DFT results

alpha-quartz silicon dioxide, silicon-site carbon next to silicon-site aluminum, spin magnetic moments of 1 and 0 μB in charge states 0 and -1, respectively | HSE06 (remark: other motions may carry the capture; the carrier changes its orbital on the way; one vibration describes it poorly; such barriers missed their lab check, and real ones can be far lower) | Marcus barrier for electron capture in charge state 0 1.82 eV